{"formula": "RhAsS", "sg": "P213", "xc": "r²SCAN", "remark": "without LO-TO splitting", "maximum zone-center phonon frequency (no LO-TO splitting) [cm-1]": 384}
{"formula": "TiPdAu", "sg": "I4mm", "case": "biaxially strained by -1.5% in the (110) plane", "xc": "HSE", "remark": "without LO-TO splitting", "maximum zone-center phonon frequency (no LO-TO splitting) [cm-1]": 230}
{"formula": "Sn₇S₂Se₂Te₃", "sg": "R-3m", "xc": "GGA-PBEsol", "remark": "without LO-TO splitting", "maximum zone-center phonon frequency (no LO-TO splitting) [cm-1]": 211}
{"formula": "Ba₂ZnSeO₆", "sg": "Fm-3m", "xc": "GGA-PBEsol", "remark": "without LO-TO splitting", "maximum zone-center phonon frequency (no LO-TO splitting) [cm-1]": 613}
{"formula": "BaPtInSn2", "sg": "Imm2", "case": "+0.8% biaxial strain in the (001) plane", "xc": "r²SCAN", "remark": "without LO-TO splitting", "maximum zone-center phonon frequency (no LO-TO splitting) [cm-1]": 169}
{"formula": "SnSeTe", "sg": "P-3m1", "case": "on the lattice of TiSeTe", "xc": "r2SCAN+rVV10", "remark": "without LO-TO splitting", "maximum zone-center phonon frequency (no LO-TO splitting) [cm-1]": 264}
{"formula": "ScRhNiIn", "sg": "F-43m", "xc": "HSE", "remark": "without LO-TO splitting", "maximum zone-center phonon frequency (no LO-TO splitting) [cm-1]": 235}
{"formula": "CdHgZn₂S₄", "sg": "I-4", "xc": "HSE", "remark": "without LO-TO splitting", "maximum zone-center phonon frequency (no LO-TO splitting) [cm-1]": 312}
{"formula": "ZrNi₆Al", "sg": "P4/mmm", "xc": "GGA-PBEsol", "remark": "without LO-TO splitting", "maximum zone-center phonon frequency (no LO-TO splitting) [cm-1]": 337}
{"formula": "Sc6TaSbO2", "sg": "Fm-3m", "xc": "SevenNet-0 (machine-learned potential)", "remark": "without LO-TO splitting", "maximum zone-center phonon frequency (no LO-TO splitting) [cm-1]": 308}
{"formula": "VCrPt₄", "sg": "Pmmm", "xc": "r²SCAN", "remark": "doubtful; without LO-TO splitting", "maximum zone-center phonon frequency (no LO-TO splitting) [cm-1]": 236}
{"formula": "Ba₄La₂AlInO₂", "sg": "I4/mmm", "xc": "MACE-MPA-0 (machine-learned potential)", "remark": "without LO-TO splitting", "maximum zone-center phonon frequency (no LO-TO splitting) [cm-1]": 232}